DFT results

transition-state theory on rev-vdW-DF2//r²SCAN+rVV10 run on amorphous Si3N4 with 4.3 NH2 and 4.3 NH per nm², reaction Ir(MeCp)(chd) → Ir(MeCp)* + chd (Ir(MeCp)(chd) = (1,3-cyclohexadiene)(methylcyclopentadienyl)iridium), 1.16 nm² cell, gas at 10 Pa (remark: this method missed its lab check on sticking probabilities; a higher saddle may lie on the way; a lower path may exist; its edge-sharing tetrahedra may be unusually reactive; one patch of a glass that a learned potential made; the saddle covers only part of the step; the slab has a lower form; with estimated vibrations) finished: log10 of the net rate per site in s⁻¹, ignoring competing reactions (150 °C) = -28.3, log10 of the net rate per site in s⁻¹, ignoring competing reactions (250 °C) = -23.4, log10 of the net rate per site in s⁻¹, ignoring competing reactions (350 °C) = -20.0, log10 of the net rate per site in s⁻¹, ignoring competing reactions (450 °C) = -17.5